{"formula": "Sr3Pd2Sb3", "sg": "Cmcm", "case": "neutral Sb vacancy, Sb-rich", "xc": "r2SCAN", "formation energy [eV]": 1.8}
{"formula": "Ba3Ga3O14Si2Ta", "sg": "P321", "case": "neutral vacancy on the oxygen sublattice (VO), O-rich", "xc": "r2SCAN", "formation energy [eV]": 4.9}
{"formula": "Fe2TiSi", "sg": "Fm-3m", "case": "neutral Fe vacancy, Fe-rich", "xc": "r2SCAN", "formation energy [eV]": 1.2}
{"formula": "chalcopyrite CuGaTe2", "case": "neutral vacancy on the copper sublattice (VCu), Cu-rich", "xc": "r2SCAN+rVV10", "formation energy [eV]": 0.1}